First-principles data

Within r²SCAN, interstitial oxygen ($\mathrm{O_{i}}$) diffusion in VSi$_2$ (P6$_2$22) (highest-energy TS for 3D migration, O coordination: 2 Si + 1 V) is found to have a minimum O-Si distance of 1.70 Å, a minimum O-V distance of 1.86 Å, a separation of the oxygen atom from the closest ideal O-neighboring silicon lattice site of 1.43 Å and an O jump distance of 2.82 Å.